[r2SCAN] KHTeO3 in P-1: effective mass of electrons at an angle of 26° to [1−1−1] = 1.0 m0, effective mass of electrons at an angle of 21° to [111] = 1.1 m0, effective mass of electrons at an angle of 15° to [1−11] = 1.7 m0
[r2SCAN] VMoAs4 in Cm: cell volume per atom = 16.6 Å3/atom
[HSE06] CsCdZnCl5 in C2/c: computed Eg (direct) = 4.82 eV, computed Eg^SOC = 4.74 eV
[r2SCAN with spin–orbit coupling] Sr(BH4)2 in Pbcn: SOC-induced valence-band spin splitting = 0.00 meV, valence-band spin-splitting coefficient α = 0.00 eV Å, conduction band spin-splitting energy = 0.00 meV, CB spin-splitting coefficient α = 0.00 eV Å
[r2SCAN] ScRu2Sb in Fm-3m: imaginary dielectric function ε2 (interband only) at 0.5 eV = 9.6, imaginary dielectric function ε2 (interband only) at 0.75 eV = 8.8, imaginary dielectric function ε2 (interband only) at 1 eV = 9.0, imaginary dielectric function ε2 (interband only) at 1.25 eV = 12, imaginary dielectric function ε2 (interband only) at 1.5 eV = 18, imaginary dielectric function ε2 (interband only) at 2 eV = 27
[r2SCAN] YMnC2 in P6_3/mmc: optical dielectric constant (real part, 633 nm) = 5.4, ε2 at 633 nm = 7.2
[r2SCAN] Ca2Pt3O8 in C2/m: effective hole mass along a direction tilted 12° from the normal to the b–c plane = 4.4 m0, b-axis hole mass mh,b = 5.6 m0, mh* (12° from c) = 6.8 m0
[r2SCAN] HfTi3Bi in C2/m: heat of formation = -0.15 eV/atom